crystal  case  theory  remark  result
freestanding (110)-oriented cubic fluorite CeO2 (Fm-3m) film 7 cation layers thick  bare  PBEsol on r2SCAN+rVV10 geometries  not checked against measurements  surface energy σ (mean of both faces) 1.16 J/m2; energy relative to the bulk cubic (fluorite, Fm-3m) phase 430.6 meV per cation; absolute difference in E_vac between the top and bottom surfaces 0.00 eV
bare Rh(111)  Sn atom (bonded to 4 N, and to 2 Rh of the surface) of intact adsorbed Sn(NMe2)4, coverage 1.01 per nm²  PBEsol ΔSCF on r2SCAN+rVV10 geometries  not checked against measurements; partly dissociated, with a bond stretched by over 18%; at best metastable, as a reacted form is lower  core-level Sn 3d5/2 binding-energy shift (relative to Sn bonded to 4 N in gaseous Sn(NMe2)4, after adding the adsorbate-free surface's work function) -1.05 eV
wurtzite GaN with Gd on 16.7% of the cation sites  (0001) film at +3% biaxial strain, one quasi-random Ga40Gd8N48 cell  r2SCAN+rVV10  -  mean Born effective charge of Ga, ⊥ c 2.73 e; mean Born effective charge of gallium parallel to the c axis 2.79 e; mean Born effective charge of Gd, ⊥ c 3.14 e; mean Born effective charge of gadolinium parallel to the c axis 3.65 e; mean Born effective charge of N, ⊥ c -2.80 e; mean Born effective charge of nitrogen parallel to the c axis -2.94 e
substitutional O at a top-layer Si site of the Si-terminated CoSi2(111) surface  O relaxes off the site  rev-vdW-DF2  this method missed its lab check on pure metals; the thin clean slab is slightly more stable with its upper planes slid; reference state: in this small cell a structure with slid planes lies lower  segregation energy ΔE_seg referenced to a like site 6.1 Å beneath the surface (negative values favour this site) -1.28 eV